{"compound": "8-formula-unit BaTiO3 perovskite supercell with 1 La substituted for Ba and 1 Ga for Ti", "system": "single quasirandom supercell, fully relaxed at zero pressure, R3m phase, pseudocubic lattice parameters a ≤ b ≤ c", "method": "DFT (LDA)", "remark": "the same calculation in PBEsol on the r2SCAN+rVV10 structure missed its lab check", "optical permittivity along a": 6.19, "optical permittivity along b": 6.19, "optical permittivity along c": 6.19}
{"compound": "interstitial Rh in a-SiCN:H with 21 at.% H", "system": "charge state q = 0, lowest-energy site per supercell, averaged over supercells", "method": "DFT (r2SCAN)", "remark": "this method missed its lab check; the glass is a bond-switching model; the guest binds to a flaw of the glass in some cells", "distance from Rh to its nearest atom [Å]": 1.65}
{"compound": "O-transfer step from adsorbed IrO(CH2CHCHCH2) to the Ir(100) surface, IrO(CH2CHCHCH2)* → Ir(CH2CHCHCH2)* + O*", "method": "rev-vdW-DF2", "remark": "this method missed its lab check", "activation barrier from the adsorbed reactant [eV]": 0.64}
{"compound": "Ru2Al3", "space_group": "I4/mmm", "system": "S trapped at a vacancy of Al, the lowest of the inequivalent Al sites, S next to 4 Ru and 5 Al, including the vacancy's formation, S taken from S2 gas, removed Al referred to the pure element", "method": "RPBE on rescaled r2SCAN geometries", "remark": "not checked against measurements", "solution energy (without zero-point energy) [eV]": 0.35, "solution energy (with zero-point energy from r2SCAN) [eV]": 0.39}
{"compound": "rutile GeO2", "space_group": "P42/mnm", "system": "Ir on Ge's site, charge +1, spin 1, about D2h symmetry, nucleus: Ir with 6 O at 1.92 to 1.93 Å, part of the defect and with the most spin", "method": "PBEsol on HSE06 geometries", "net spin on the atom (in its Voronoi cell) [electrons]": 0.990}
{"compound": "clean TiC(100)", "system": "ordered monolayer of the amine C8H19N (R-NH2 → RNH2*, R = octyl), coverage 4.29 molecules nm⁻², 2 per surface cell", "method": "rev-vdW-DF2", "remark": "this kind of calculation missed its lab check; such changes were mostly too negative", "change in work function on coating [eV]": -2.17}
{"compound": "gaseous MoCl3(OtBu)", "system": "name: (tert-butoxo)trichloromolybdenum", "method": "binary-encounter-Bethe (BEB) theory on G0W0 levels//ωB97X-D3(BJ)", "remark": "not checked against measurements", "total electron-impact ionization cross section at 70 eV [Å²]": 28.0, "total electron-impact ionization cross section at 100 eV [Å²]": 27.3, "total electron-impact ionization cross section at 200 eV [Å²]": 21.5, "total electron-impact ionization cross section at 500 eV [Å²]": 12.6, "total electron-impact ionization cross section at 1000 eV [Å²]": 7.62}
{"compound": "adsorbate-free monoclinic ZrO2(-111) surface", "system": "ordered monolayer of the carboxylic acid C7H5F9O2 (R-COOH → RCOO* + H*, R = 1H,1H,2H,2H-perfluorohexyl, H* on a surface anion), coverage 3.38 molecules nm⁻², 3 per surface cell", "method": "rev-vdW-DF2", "remark": "this kind of calculation missed its lab check; such changes were mostly too negative", "change in work function on coating (the step in the vacuum level, with no band bending) [eV]": 0.15}
{"compound": "2H-WS2 (P63/mmc) with Mo on 4.17% of the W sites (7.7×10²⁰ cm⁻³)", "system": "bulk layered crystal, periodic array of neutral dopants, at the undoped r2SCAN+rVV10 lattice", "method": "r2SCAN+rVV10", "remark": "not checked against measurements", "mean linear lattice strain if the cell were freed [%]": 0.000, "lattice strain along c if the cell were freed [%]": -0.014, "lattice strain perpendicular to c if the cell were freed [%]": 0.007, "linear lattice strain per dopant density [Å³]": 0.00, "calculated change in the band gap from the dopants' lattice strain alone [eV]": -0.001}
{"compound": "interstitial H in amorphous In-La oxide (In:La = 5:1)", "system": "mean over sites", "method": "hybrid DFT (HSE06)", "remark": "a learned potential made the glass; not checked against measurements; some of its traps are shallow in r2SCAN, and may ionise in a larger cell", "energy as a hydroxyl beside two trapped electrons less that as a hydride (charge -1) [eV]": -0.70}
{"compound": "wolfram (W)", "space_group": "Im-3m", "system": "randomly distributed substitutional Mg on W sites, concentration of 12.0 per 100 host sites", "method": "DFT (PBEsol)", "typical distance from Mg to the nearest Mg [Å]": 2.92, "typical distance from Mg to the nearest W [Å]": 2.75, "typical distance from W to the nearest W [Å]": 2.67}
{"compound": "hydroxylated hexagonal La2O3(0001) with 10.0 × 10¹⁴ OH per cm²", "system": "band of the symmetric La-O stretch of OH bonded to Hf and two La (mixed with the antisymmetric La-O stretch of O bonded to Hf and three La; skeletal bend at Hf bonded to two Cl and four O; one mode per cell) at the reacting site after the step O-HfCl3* + H2O → O-HfCl2(OH)* + HCl (earlier: HfCl4 binds at O-H and loses Cl as HCl), supercell cross-section 1.2 nm²", "method": "DFT (PBEsol)", "remark": "not checked against measurements; one of several forms of this termination; the product may have lower forms; less sure, as it couples to atoms that were held", "infrared intensity (per cell, field normal to the surface) [km/mol]": 11}
{"compound": "(101)-oriented alpha-cristobalite SiO2 with a silanol number of 4.9 OH/nm2 (all single silanols)", "system": "reaction Ga-O-H* + InMe3 → Ga-O-InMe2* + CH4 (next cycle's ligand exchange; following O-H* + GaMe3 → O-GaMe2* + CH4 and then O-GaMe2* + H2O → O-GaMe(OH)* + CH4 and then O-GaMe(OH)* + H2O → O-Ga(OH)2* + CH4; the grafted Ga is bonded to one O and one OH of the surface), slab area 1.63 nm² per cell", "method": "RPBE//r2SCAN+rVV10", "remark": "not checked against measurements; the reference surface relaxed to a lower form; the starting fragment isn't quite the equation's", "adsorption energy before reaction (negative if bound) [eV]": -0.16, "reaction energy (from the separated reactants to the separated products) [eV]": -1.09, "reaction energy (from the separated reactants to the adsorbed products, before desorption) [eV]": -0.71, "desorption energy of the gaseous product [eV]": -0.38}
{"compound": "Si dangling bond (two C, one N back bonds) with the Si exchanged for As, near the nitrided SiO2–4H-SiC(11-20) interface", "system": "0.7 Å into the 4H-SiC from interface 2", "method": "HISS", "remark": "one site in one model; shallow levels aren't counted", "stable charge with the Fermi level at the VBM of 4H-SiC [e]": 1, "stable charge with the Fermi level at the CBM of 4H-SiC [e]": 0.00}
{"compound": "titanium trialuminide (Al3Ti)", "space_group": "I4/mmm", "system": "unsupported nanowire of diameter 1.58 nm with its axis along [100], made, tI8 D0₂₂ lattice, 48 atoms per period along the axis, as Al36Ti12", "method": "PBEsol on rescaled r2SCAN geometries", "remark": "not checked against measurements", "excess energy over the bulk crystal (0 K) [eV/atom]": 0.538, "excess energy per nominal surface area (0 K) [J/m²]": 2.18}
{"compound": "gas-phase dissociative ionization e⁻ + V(SiMe3)Cl3 → VCl3 + SiMe3⁺ + 2 e⁻", "method": "ωB97M-V//ωB97X-D3(BJ)", "remark": "not checked against measurements", "thermochemical threshold energy at 0 K [eV]": 7.78}
{"compound": "rearranged form of bare C54-TiSi2(001), after adsorbing 7.7 I per nm²", "system": "reaction 1/2 I2(g) → I(surface), 1.57 nm² cell", "method": "r2SCAN+rVV10", "remark": "not checked against measurements; a rebuilt layer, which a real surface needn't reach", "mean reaction energy (from zero up to this coverage) [eV]": -1.62, "mean reaction energy (from 5.1 per nm² up to this coverage) [eV]": -0.67}
{"compound": "the reactant complex of the gas-phase protolysis Ta(CH3)Cl2F2 + HF → TaCl2F3 + CH4", "system": "singlet", "method": "PBE0-D3(BJ)//ωB97X-D3(BJ)", "remark": "not checked against measurements", "enthalpy at 298 K relative to the separated reactants [kJ/mol]": -14.8}
{"compound": "the gas-phase ligand exchange Ti(CH3)3Br + Al(CH3)3 → Ti(CH3)4 + Al(CH3)2Br", "method": "PW6B95-D3(BJ)//ωB97X-D3(BJ)", "remark": "not checked against measurements", "reaction enthalpy at 298 K [kJ/mol]": 32.8}
{"compound": "initially bare anatase TiO2(001), after adsorbing 10.9 HCl per nm²", "system": "1.28 nm² cell", "method": "RPBE//r2SCAN+rVV10", "remark": "a rebuilt layer, which a real surface needn't reach; the starting surface has a lower form", "shift of the vacuum level from the unmodified surface (against the potential deep in the slab) [eV]": 1.30}
{"compound": "a-InGaO (In:Ga = 2:1)", "system": "O atom (neighbours In at 2.03 Å (which has 5 O), Ga at 2.08 Å (5 O), In at 2.26 Å (6 O), In at 2.33 Å (6 O); 2.65 Å from the defect) at an O vacancy holding one H (charge -1; as H on metal; the missing O was bonded to 2 In and 1 Ga; nearest metals Ga at 1.8 Å, In at 2.0 Å, In at 2.4 Å, In at 3.4 Å and In at 3.5 Å)", "method": "LAK ΔSCF on r2SCAN geometries", "remark": "not checked against measurements; a learned potential made the glass; it may ionize in a larger cell; metals trap two of the electrons, and in HSE06 such forms are almost never as stable as charge +1; includes a lasting rearrangement of the glass; without the cell's charged background, about 0.2 eV higher per unit of positive charge", "core-level O 1s binding-energy shift (relative to its element's mean in the defect-free film) [eV]": -0.21}
{"compound": "InAl7N8", "space_group": "Cm", "system": "Sr on In's site, an ordered alloy", "method": "DD-RSH-CAM", "remark": "a charge may not be stable; this method missed its lab check", "highest stable charge [e]": 2, "lowest stable charge [e]": -1}
{"compound": "a 4-atom Ni cluster on monolayer MoTe2", "system": "lowest form found, unreacted with the surface", "method": "DFT (PBEsol)", "remark": "the same calculation in r2SCAN+rVV10 missed its lab check; an atom lies within the surface; includes the cost of raising sunken adatoms to the surface; rests on an intact structure that is metastable against reacting with the surface; the flat form isn't level", "binding energy per atom against isolated adatoms (positive if bound) [eV]": -0.18}
{"compound": "diamond-cubic Ge", "space_group": "Fd-3m", "system": "B on Ge's site next to Bi on Ge's site, at the measured lattice, charge 0, C3v symmetry, atom: the defect's B, with 3 Ge and 1 Bi as neighbours", "method": "DFT (r2SCAN)", "on-site force constant (stiffest axis, with all other atoms held) [eV/Å²]": 11.9, "on-site force constant (middle axis, with all other atoms held) [eV/Å²]": 11.9, "on-site force constant (softest axis, with all other atoms held) [eV/Å²]": 8.37}